DFT results

According to transition-state theory on r2SCAN+rVV10, the reaction O-H* + TiCl4 → O-TiCl3* + HCl (first ligand exchange) on hydroxylated monoclinic HfO2(-111), with 2.3 terminal OH and 2.3 bridging OH per nm² (1.31 nm² cell) (remark: this method missed its lab check on barriers; a lower path may exist) has a log10 of the rate constant of crossing the barrier in s⁻¹ (from the adsorbed state, 100 °C) of 7.7, a log10 of the rate constant of crossing the barrier in s⁻¹ (from the adsorbed state, 200 °C) of 8.6, a log10 of the rate constant of crossing the barrier in s⁻¹ (from the adsorbed state, 300 °C) of 9.2 and a log10 of the rate constant of crossing the barrier in s⁻¹ (from the adsorbed state, 400 °C) of 9.6.

At the transition-state theory on r2SCAN+rVV10 level, the reaction Cl* + H* → HCl(g) (recombinative desorption) at neighbouring atoms of two dimers in one row (Ge-Cl and Ge-H) on otherwise clean Si(001)-2×1, with its top three layers of Ge (2.36 nm² cell) (remark: this method missed its lab check on barriers; a state with two lone dangling bonds may have a lower, spin-polarized form; the products lie above the transition state) shows a log10 of the rate constant of crossing the barrier in s⁻¹ (400 °C) of 3.6, a log10 of the rate constant of crossing the barrier in s⁻¹ (600 °C) of 5.7, a log10 of the rate constant of crossing the barrier in s⁻¹ (800 °C) of 7.1 and a log10 of the rate constant of crossing the barrier in s⁻¹ (1000 °C) of 8.0.

According to transition-state theory on RPBE//r2SCAN+rVV10, the reaction Te (adatom) + As (top layer) → Te (top layer) + As (adatom) (an adatom's exchange into the top layer) on adsorbate-free GaAs(110) (A = 1.35 nm² per surface cell) (remark: not checked against measurements; a spin crossing wasn't calculated; its electronic state is in doubt) has a log10 of the rate constant of crossing the barrier in s⁻¹ (400 °C) of 5.5, a log10 of the rate constant of crossing the barrier in s⁻¹ (550 °C) of 6.8 and a log10 of the rate constant of crossing the barrier in s⁻¹ (700 °C) of 7.7.

According to transition-state theory on HSE06-D3(BJ)//r2SCAN+rVV10, the reaction SiH2I2(g) → SiH2I* + I* (dissociative adsorption) at the two atoms of one dimer (bare Si and bare Si) on otherwise Cl-covered Si(001) with a (2×1) reconstruction (A = 2.36 nm² per surface cell) (remark: r2SCAN+rVV10 missed its lab check on barriers) has a log10 of the rate constant of crossing the barrier in s⁻¹ (from the adsorbed state, 400 °C) of 11.9, a log10 of the rate constant of crossing the barrier in s⁻¹ (from the adsorbed state, 600 °C) of 11.9, a log10 of the rate constant of crossing the barrier in s⁻¹ (from the adsorbed state, 800 °C) of 12.0 and a log10 of the rate constant of crossing the barrier in s⁻¹ (from the adsorbed state, 1000 °C) of 12.0.